DFT results

We ran MACE-MPA-0 (machine-learned potential) on the Au-Cu compound Au$_3$Cu$_5$ (Cmmm) ((001) biaxial strain, ε = -1.2%) and found that its lowest optical phonon at the zone centre (negative if imaginary) is 53.65 cm⁻¹. When the copper tin oxide Cu$_2$SnO$_2$ (C2/c) is calculated with r²SCAN, the lowest optical phonon at the zone centre (negative if imaginary) is 34.92 cm⁻¹. When the iron cobalt germanide Fe$_2$Co$_3$Ge (P$\bar{3}$m1) (-2% axial strain in the [0001] direction) is calculated with HSE, the net magnetic moment is 1.8 μB/atom. When the barium hafnium zirconium nitride Ba$_2$HfZrN$_4$ (I$\bar{4}$) is calculated with r²SCAN, the density is 6.461 g/cm³, the mean distance to the nearest neighbour is 2.235 Å, the lattice constant a is 5.980 Å, the lattice constant c is 8.629 Å, the mean distance from Zr to its 4 nearest neighbours is 2.077 Å and the mean distance from Hf to its 4 nearest neighbours is 2.055 Å.